Computed values

When solid Al2(C12H18N2O2)(Me)4 (C12H18N2O2 has SMILES CC([O-])=CC(C)=NCCN=C(C)C=C(C)[O-]) (molecular crystal, space group P-1, 1 formula unit per primitive cell) is calculated with r2SCAN-D4//rev-vdW-DF2 (remark: the same calculation in rev-vdW-DF2 missed its lab check on differences between like compounds; melting and decomposition are ignored; this method overstates metal-organics' vapor pressures, on average over tenfold; a very soft mode may overstate the entropy and pressure), the log₁₀[p_vap(25 °C)/Pa] is -5.2, the log₁₀[p_vap(125 °C)/Pa] is 1.2, the log₁₀[p_vap(175 °C)/Pa] is 3.3, the log₁₀[p_vap(225 °C)/Pa] is 5.0 and the equilibrium sublimation temperature at p = 1 Torr is 419 K.
When h-BN-like GaN with 16.7% Y substitution on the cation sublattice, layers constrained to be planar (clamped to the wurtzite phase's (0001) plane at 0% biaxial strain, one quasi-random Ga40Y8N48 cell) is calculated with r2SCAN (remark: not checked against measurements), the unit-cell dimension a is 3.292 Å and the c is 5.205 Å.